{"formula": "bare Ir(111)", "case": "surface Ir atom (bonded to H and 9 Ir; level with the adsorbate-free surface's top heavy atom; one of 2 alike) beside the adsorbed product of the step AlHMe2 → AlMe2* + H*, coverage 0.98 per nm²", "xc": "PBEsol ΔSCF on r²SCAN+rVV10 geometries", "remark": "its lab check passed, but had no case like this; the product may have lower forms", "core-level Ir 4f7/2 binding energy (from the Fermi level, calibrated to one measured line) [eV]": 60.36, "core-level Ir 4f7/2 binding-energy shift (relative to the substrate's own line) [eV]": -0.45}